DFT results

crystal, space group, case, method, remark, result
trigonal MgZnMo2As4, "P-3m1, no. 164", -, r2SCAN, -, density of states within about 0.2 eV of the Fermi level 0.248 states/eV per atom
orthorhombic Hf4Zr2GaBi2, "Amm2, no. 38", -, PBEsol, -, density of states within about 0.2 eV of the Fermi level 0.367 states/eV per atom
cubic BiTe, "Fm-3m, no. 225", -, HSE06, doubtful, density of states within about 0.2 eV of the Fermi level 0.796 states/eV per atom
tetragonal Co3Ni4, "I4/mmm, no. 139", "+2.4% uniaxial strain along [001], other dimensions held", r2SCAN, -, density of states within about 0.2 eV of the Fermi level 0.923 states/eV per atom; spin polarisation near the Fermi level -72.21 %; largest spin moment on one atom 1.940 μB
body-centered cubic Y, -, at 2 GPa, TM, -, density of states within about 0.2 eV of the Fermi level 2.438 states/eV per atom; mean Fermi velocity 2.756 10⁵ m/s
cubic LaAs, "Pm-3m, no. 221", -, rev-vdW-DF2, -, density of states within about 0.2 eV of the Fermi level 0.491 states/eV per atom; mean Fermi velocity 3.439 10⁵ m/s
hexagonal V2MoCrN4, "P-6m2, no. 187", -, AM05, -, density of states within about 0.2 eV of the Fermi level 0.500 states/eV per atom
monoclinic Sr3Cd4Si2, "C2/m, no. 12", -, optB88-vdW, -, density of states within about 0.2 eV of the Fermi level 0.368 states/eV per atom
orthorhombic Cr3AlB4, "Pmmm, no. 47", -, PBEsol, -, density of states within about 0.2 eV of the Fermi level 0.481 states/eV per atom
tetragonal Au5Zn4Pb, "P4/mmm, no. 123", on the lattice of Au5Zn4Ge, HSE06, -, density of states within about 0.2 eV of the Fermi level 0.229 states/eV per atom
trigonal ZnSbAs, "P3m1, no. 156", -, MS0, -, density of states within about 0.2 eV of the Fermi level 0.371 states/eV per atom
tetragonal Sr2ZrPt3Sb4, "P-4m2, no. 115", -2.4% biaxial strain in the (001) plane, r2SCAN+rVV10, -, density of states within about 0.2 eV of the Fermi level 0.442 states/eV per atom
monoclinic V7Mo2, "C2/m, no. 12", "+2.25% biaxial strain in the (100) plane, other dimensions held", r2SCAN, -, "density of states within about 0.2 eV of the Fermi level 1.357 states/eV per atom; energy relative to the unstrained cell 19.37 meV/atom; mean in-plane stress, positive in tension 9.571 GPa"
tetragonal USiS, "P4/nmm, no. 129", +0.8% biaxial strain in the (001) plane, r2SCAN, -, density of states within about 0.2 eV of the Fermi level 0.973 states/eV per atom; spin polarisation near the Fermi level 82.00 %; largest spin moment on one atom 2.222 μB
Pt, -, "-3.6% uniaxial strain along [001], other dimensions held", HSE06, "doubtful: the run may have ended in a false, metastable or unconverged electronic or spin state", density of states within about 0.2 eV of the Fermi level 1.274 states/eV per atom; mean Fermi velocity 5.850 10⁵ m/s
trigonal PdAu3Ga6, "P3m1, no. 156", at 4 GPa, r2SCAN, -, density of states within about 0.2 eV of the Fermi level 0.285 states/eV per atom